Computed values

Within r²SCAN molecular dynamics, the recoil ejection of N from the surface of N/Mo(110) at a coverage of 4.8 atoms/nm² (single recoil event of 7.613 eV, outermost N knocked outward at 0° to the surface normal, 3 N-Mo bonds to the substrate, 0.84 nm² supercell at 0 K) is found to have a height of the N atom above its initial position at 5.48 fs of 0.53 Å, a height of the N atom above its initial position at 12.61 fs of 1.06 Å, a height of the N atom above its initial position at 23.8 fs of 1.57 Å, a height of the N atom above its initial position at 39.74 fs of 2.08 Å and a height of the N atom above its initial position at 59.39 fs of 2.53 Å.